Computed values

## hexagonal InTe [P-6m2]
PBE+D3(BJ) results
lattice constant a: 4.324 Å
lattice constant c: 17.39 Å
density: 5.719 g/cm³
mean distance to the nearest neighbour: 2.825 Å
shortest distance from In to another atom: 2.789 Å
experimental value: InTe (I4/mcm): density 6.29 g/cm³ (298 K)

## SnCdS2 [P4/mmm]
PET-OMAD-S (machine-learned potential) results
lowest optical phonon at the zone centre (negative if imaginary): 51.93 cm⁻¹